Calculated properties

Q: What does HSE06 ΔSCF on r2SCAN+rVV10 geometries give for an O atom (in a molecule with no bond to the surface; bonded to C; accepting an H bond from O) of intact adsorbed HCOOH on (101) face of alpha-cristobalite SiO₂ with 2.4 O-bound trimethylsilyl groups and 2.4 OH groups per square nanometre (adsorbate coverage of 0.61 per nm²) (remark: its lab check passed, but had no case like this; one of several forms of this termination; at best metastable, as a reacted form is lower)?
A: The O 1s core-level binding energy (CLBE, from the surface's pre-adsorption vacuum level, aligned to one measured peak) is 537.47 eV and the O 1s binding energy shift relative to the substrate peak is 0.25 eV.

Q: What does HSE06 ΔSCF on r2SCAN+rVV10 geometries give for a surface O atom (bonded to 2 Al, and to Hf of the adsorbate; accepting an H bond from O; level with the adsorbate-free surface's top heavy atom) beside the adsorbed product of the step O-H* + HfI4 → O-HfI3* + HI on hydroxyl-terminated α-Al₂O₃(0001) at a bridging OH coverage of 15.3 nm⁻² (adsorbate coverage of 0.73 per nm²) (remark: its lab check passed, but had no case like this; the product may have lower forms)?
A: The O 1s core-level binding energy (CLBE, from the surface's pre-adsorption vacuum level, aligned to one measured peak) is 534.07 eV and the O 1s binding energy shift relative to the substrate peak is -0.08 eV.

Q: What does r2SCAN ΔSCF on r2SCAN+rVV10 geometries give for an O atom (bonded to C, and to Hf of the surface) of intact adsorbed HCOOH on (1̄11)-oriented monoclinic HfO₂ after surface hydroxylation (2.3 × 10¹⁴ terminal and 2.3 × 10¹⁴ bridging OH groups/cm²) (adsorbate coverage of 0.76 per nm²) (remark: its lab check passed, but had no case like this; at best metastable, as a reacted form is lower)?
A: The O 1s core-level binding energy (CLBE, from the surface's pre-adsorption vacuum level, aligned to one measured peak) is 537.84 eV, the O 1s binding energy shift relative to the substrate peak is 2.63 eV, the initial-state component of the O 1s binding energy shift with respect to the substrate line is 1.23 eV and the core-hole screening contribution to the O 1s BE shift relative to the substrate signal is 1.40 eV.